Task: estimate the DFT-HSE06 result for the neutral point defect V_Pt (next to 6 Te) in ordered PtSe1.2Te0.8 in #2 (relative to the pure elements, supercell of 30 atoms) (remark: doubtful: it includes the strain energy of another functional's geometry).
Answer: formation energy 3.01 eV

Task: estimate the DFT-HSE06 result for a neutral Cs vacancy in CsCuZrSe3 in Cmcm (36-atom cell, from the pure elements) (remark: doubtful: it includes the strain energy of another functional's geometry).
Answer: formation energy 2.82 eV

Q: What does r²SCAN+D3(BJ) give for a neutral Ge-on-Mo antisite (next to 2 V) in VMo5Ge2 in P-4m2 (32-atom cell, from the pure elements)?
A: The formation energy is 1.95 eV.

Task: estimate the DFT-HSE06 result for the neutral point defect Mo_i in molybdenum nitride Mo3N2 in #15 (supercell of 30 atoms, under molybdenum-rich conditions) (remark: doubtful: it includes the strain energy of another functional's geometry).
Answer: formation energy 5.99 eV

Task: estimate the DFT-HSE06 result for the neutral point defect v_F (2-fold site) in InVSbF6 in #143 (relative to the pure elements, supercell of 27 atoms) (remark: doubtful: it includes the strain energy of another functional's geometry).
Answer: formation energy 4.68 eV

Q: What does DFT-r2SCAN give for the neutral point defect V_Ti (15-fold site) in titanium nitride Ti4N in #65 (supercell of 30 atoms, under titanium-rich conditions)?
A: The formation energy is 4.12 eV.

Task: estimate the DFT-PBEsol result for a neutral As interstitial in InGa7P7As in Cm (32-atom cell, from the pure elements).
Answer: formation energy 3.70 eV

Task: estimate the SevenNet-0 (machine-learned potential) result for the neutral point defect V_O in OsBaTeO6 in #149 (relative to the pure elements, supercell of 27 atoms).
Answer: formation energy 2.55 eV